{"compound": "orthorhombic Sn2Ge3Se2Te3", "space_group": "Imm2, no. 44", "method": "PET-OMat-S (machine-learned potential)", "lowest optical phonon at the zone centre (negative if imaginary) [cm⁻¹]": -105.3}
{"compound": "monoclinic Ag2PuCl6", "space_group": "C2/m, no. 12", "method": "PET-OMat-S (machine-learned potential)", "lowest optical phonon at the zone centre (negative if imaginary) [cm⁻¹]": 26.80}
{"compound": "monoclinic AsSeF", "space_group": "P2_1, no. 4", "method": "SevenNet-0+D3(BJ) (machine-learned potential)", "lowest optical phonon at the zone centre (negative if imaginary) [cm⁻¹]": 43.91}
{"compound": "orthorhombic TaWMo4CuIr", "space_group": "Pmm2, no. 25", "method": "MACE-MPA-0 (machine-learned potential)", "lowest optical phonon at the zone centre (negative if imaginary) [cm⁻¹]": 57.02}